F-decorated O vacancy near the interface of amorphous SiO₂ on amorphous InGaZnO₄ (interface model 2) (6.4 Å into the amorphous InGaZnO4 from interface 2) was studied in HISS (remark: one site in one model; includes a wider rearrangement of the stack; a lower structure may be missing; not checked against measurements), where its passivation energy with respect to molecular F₂ for E_F at midgap of amorphous InGaZnO₄ (exothermic < 0) equals -2.52 eV and its defect passivation energy using HF precursor, 1/2 H₂ released, mid-gap Fermi level of amorphous InGaZnO₄ (negative = energy released) equals 0.52 eV.
an extra F atom at the dangling bond of a C atom bound to three Si atoms near the interface of SiO₂ on the (0001) and (000-1) faces of 4H-SiC (1.0 Å into the 4H-SiC from interface 2, the C face, (000-1), of 4H-SiC against SiO2) was studied in r2SCAN (remark: one site in one model; the site was built around H, so may be tight; a lower structure may be missing; not checked against measurements), where its reaction energy ΔE for passivation with F₂ molecules as the atom reservoir (ΔE < 0 if exothermic, E_F at midgap in 4H-SiC) equals -3.00 eV and its passivation reaction energy (negative if exothermic) from HF, releasing 1/2 H2 (Fermi level at mid-gap of 4H-SiC) equals -0.18 eV.